freestanding (111)-oriented nonpolar Pbcn Hf0.5Zr0.5O2 thin film with a thickness of 3 cation layers, 4.9 x 5.7 x 5.2 Å reference cell for hkl, interleaved Hf and Zr planes, uncovered surfaces / r²SCAN+rVV10 (remark: not checked against measurements; it may have no barrier to the lower form; only metastable) / mean bond length of O bound to 2 cations (at the face with the lower vacuum level): 1.98 Å / mean Bader charge of O bound to 2 cations (at the face with the lower vacuum level): -1.27 e / mean bond length of O bound to 3 cations (at the face with the lower vacuum level): 2.13 Å / mean Bader charge of O bound to 3 cations (at the face with the lower vacuum level): -1.35 e
CH2C(ads) → CHC(ads) + H(ads) on ε-TaN(10-11) (N termination) / r²SCAN+rVV10//rev-vdW-DF2 (remark: the same calculation in rev-vdW-DF2 missed its lab check) / activation barrier from the adsorbed reactant: 0.56 eV
HfC (hafnium carbide) (space group Fm-3m), slip by 1/6[-1-12] on the (111) plane / LDA on r²SCAN geometries (remark: not checked against measurements; the energy rises all the way to the end) / unstable stacking fault energy (relaxed only along the normal): 3011 mJ/m²
wet chemical oxidation of the Si-Si bond in silicon (cluster model SiF3-SiH3) by aqueous HO2⁻, multistep oxidation in 1 M etchant with 3 extra explicit solvent waters / DLPNO-CCSD(T)/CBS//B3LYP-D4 plus ωB97M-V/SMD solvation (remark: this method missed its lab check; the change with temperature is unreliable) / log10 of the Eyring rate per bond in s⁻¹ (80 °C, 1 mol/L of etchant): 1.2
Al(CH3CH(CH2)CH3)I2* → Al(CH3CH(CH2)CH3)I* + I* on the Al-terminated Al3Ta(110) surface / harmonic transition-state theory on r²SCAN+rVV10//rev-vdW-DF2 (remark: the same calculation in rev-vdW-DF2 missed its lab check on barriers) / log10 of the forward rate constant in s⁻¹ (200 °C): 9.3 / log10 of the forward rate constant in s⁻¹ (300 °C): 9.9 / log10 of the forward rate constant in s⁻¹ (400 °C): 10.3 / log10 of the backward rate constant in s⁻¹ (300 °C, per site at unit coverages): 11.7 / log10 of the reaction probability per collision from the gas (300 °C): 0.0
lone Mo atom on a substrate-free pristine 1T-ZrS2 single layer / r²SCAN+rVV10 (remark: this method missed its lab check; may not be converged) / binding energy (at its deepest site, against the free atom, positive if bound): 3.56 eV / energy relative to the free atom (at the transition state for passing through): -0.93 eV / energy relative to bulk Mo (at its deepest site): 2.43 eV / energy relative to bulk Mo (at the transition state for passing through): 5.06 eV
MeSO3H adsorbed on amorphous HfO2 with 6.7 OH per nm², coverage 0.84 per nm², reacted: split into CH3SO3 (on Hf) and H (on O), 1 O-H bond opened / r²SCAN+rVV10 (remark: not checked against measurements; one small patch, and a learned potential made the glass; other products may be lower) / reactive adsorption energy from the gas (negative if exothermic): -2.33 eV
gas-phase dissociative electron attachment e⁻ + SnEt4 → SnEt3⁻ + C2H5 / PBE0-D3(BJ)//ωB97X-D3(BJ) (remark: not checked against measurements) / thermochemical threshold energy at 0 K: 1.13 eV
gas-phase reaction SnMe3(Me-amd) → SnMe2(Me-amd) + Me, Me-amd: N,N'-dimethylacetamidinato / PBE0-D3(BJ) / Sn-C distance to the leaving ligand in the reactant: 2.166 Å / total Wiberg-Mayer bond order to the leaving ligand: 0.81 / relaxed force constant of the bond that breaks: 194 N/m / Bader charge on the leaving ligand in the reactant: -0.44 e / electronic dissociation energy to unrelaxed fragments: 333 kJ/mol
gas-phase ligand-exchange reaction SiF4 + AlH(CH3)2 → SiHF3 + Al(CH3)2F / ωB97M-V//ωB97X-D3(BJ) (remark: not checked against measurements) / transition-state enthalpy at 298 K (relative to the separated reactants, singlet path, step 1 of 2): -18.5 kJ/mol
gaseous ZrCp(NH2)⁻, doublet, anion of: amido(cyclopentadienyl)zirconium / ωB97M-V//ωB97X-D3(BJ) (remark: a ground state's spin is unsure) / electronic energy of the quartet relative to the doublet: 0.19 eV
reconstructed fluorinated β-Ga2O3(010) with terminal and bridging F after adsorption of 1.5 HF/nm², reaction HF(g) → HF(surface, split or whole), surface unit cell of 1.37 nm² / rev-vdW-DF2//r²SCAN+rVV10 (remark: not checked against measurements; a rebuilt layer, which a real surface needn't reach) / mean reaction energy (from zero up to this coverage): -0.85 eV / mean reaction energy (from 0.7 per nm² up to this coverage): -0.86 eV